Calculated properties

Rb3Np3SnS8 (R-3m) / r²SCAN+rVV10 / Rb 4p orbital occupancy per atom 6.0 / DOS-weighted average of E − E_VBM over occupied Rb 4p states -11.54 eV / Np 6d orbital occupancy per atom 2.0 / Np 5f orbital occupancy per atom 4.1 / DOS-weighted average of E − E_VBM over occupied Np 5f states -0.75 eV / Sn 5s orbital occupancy per atom 1.5
Tl4OSe (P21/m) / r²SCAN+rVV10 / Tl 6s orbital occupancy per atom 1.7 / DOS-weighted average of E − E_VBM over occupied Tl 6s states -5.02 eV / Tl 6p orbital occupancy per atom 1.0 / DOS-weighted average of E − E_VBM over occupied Tl 6p states -3.25 eV / O 2p orbital occupancy per atom 4.9 / DOS-weighted average of E − E_VBM over occupied O 2p states -3.13 eV
Ba2Cu3Ge5 (Ibam) / r2SCAN / Ba 5p orbital occupancy per atom 6.0 / barycentre of the filled part of the Ba 5p band referenced to the Fermi energy -13.37 eV / Cu 3d orbital occupancy per atom 9.7 / barycentre of the filled part of the Cu 3d band referenced to the Fermi energy -3.19 eV / Ge 4s orbital occupancy per atom 1.6 / barycentre of the filled part of the Ge 4s band referenced to the Fermi energy -8.32 eV
La2RhSn8 (P4/mmm) / r2SCAN / Sn 5s orbital occupancy per atom 1.5 / barycentre of the filled part of the Sn 5s band referenced to the Fermi energy -7.32 eV / Sn 5p orbital occupancy per atom 2.4 / barycentre of the filled part of the Sn 5p band referenced to the Fermi energy -3.16 eV
RbCo2RhCl8 (R-3) / r²SCAN+U+rVV10 / Cl 3p orbital occupancy per atom 5.5 / DOS-weighted average of E − E_VBM over occupied Cl 3p states -2.45 eV
Ba2Zn2SnAs4 (C2/m) / r²SCAN+rVV10 / Sn 5p orbital occupancy per atom 2.1 / As 4s orbital occupancy per atom 1.8 / barycentre of the filled part of the As 4s band referenced to the Fermi energy -10.46 eV / As 4p orbital occupancy per atom 4.3 / barycentre of the filled part of the As 4p band referenced to the Fermi energy -2.42 eV
Ti4WGa3 (I4/mmm) / r2SCAN / Ti 3d orbital occupancy per atom 2.9 / barycentre of the filled part of the Ti 3d band referenced to the Fermi energy -2.04 eV / W 5d orbital occupancy per atom 5.1 / barycentre of the filled part of the W 5d band referenced to the Fermi energy -2.31 eV / Ga 4s orbital occupancy per atom 1.1 / barycentre of the filled part of the Ga 4s band referenced to the Fermi energy -7.43 eV
ordered BiIn2.25Ga0.75S6 (Pm) / r²SCAN+rVV10 / Bi 6s orbital occupancy per atom 1.9 / DOS-weighted average of E − E_VBM over occupied Bi 6s states -9.70 eV / Bi 6p orbital occupancy per atom 2.2 / In 5s orbital occupancy per atom 0.9 / DOS-weighted average of E − E_VBM over occupied In 5s states -5.81 eV / In 5p orbital occupancy per atom 1.6
CaGe(PO4)2 (C2/m) / r2SCAN / O 2p orbital occupancy per atom 5.1 / DOS-weighted average of E − E_VBM over occupied O 2p states -3.05 eV
CeTe2Br2 (C2/m) / r²SCAN+rVV10 / Ce 5d orbital occupancy per atom 2.0 / Ce 4f orbital occupancy per atom 1.1 / DOS-weighted average of E − E_VBM over occupied Ce 4f states -0.70 eV / Te 5s orbital occupancy per atom 1.8 / DOS-weighted average of E − E_VBM over occupied Te 5s states -10.72 eV / Te 5p orbital occupancy per atom 4.1
Y2Pd5Ge3 (Cmc21) / r2SCAN / Ge 4p orbital occupancy per atom 2.9 / barycentre of the filled part of the Ge 4p band referenced to the Fermi energy -3.39 eV
TlBa2TaO6 (I4/m) / r2SCAN / Tl 6s orbital occupancy per atom 0.7 / DOS-weighted average of E − E_VBM over occupied Tl 6s states -5.80 eV / Tl 6p orbital occupancy per atom 0.8 / DOS-weighted average of E − E_VBM over occupied Tl 6p states -3.22 eV / Ba 5p orbital occupancy per atom 5.9 / DOS-weighted average of E − E_VBM over occupied Ba 5p states -10.56 eV
Ta4Nb2Au3C3 (C2/c) / r2SCAN / C 2p orbital occupancy per atom 3.3 / barycentre of the filled part of the C 2p band referenced to the Fermi energy -4.97 eV
CaRh4Sb12 (Im-3) / r2SCAN / Rh 4d orbital occupancy per atom 8.4 / barycentre of the filled part of the Rh 4d band referenced to the Fermi energy -3.48 eV / Sb 5s orbital occupancy per atom 1.7 / barycentre of the filled part of the Sb 5s band referenced to the Fermi energy -9.97 eV / Sb 5p orbital occupancy per atom 3.3 / barycentre of the filled part of the Sb 5p band referenced to the Fermi energy -3.75 eV
La2PtAu (P21/m) / r2SCAN / Au 5d orbital occupancy per atom 9.5 / barycentre of the filled part of the Au 5d band referenced to the Fermi energy -5.17 eV
V6W3Ru (P21/m) / r2SCAN / V 3d orbital occupancy per atom 3.9 / barycentre of the filled part of the V 3d band referenced to the Fermi energy -1.68 eV / W 5d orbital occupancy per atom 5.1 / barycentre of the filled part of the W 5d band referenced to the Fermi energy -2.30 eV / Ru 4d orbital occupancy per atom 7.3 / barycentre of the filled part of the Ru 4d band referenced to the Fermi energy -3.11 eV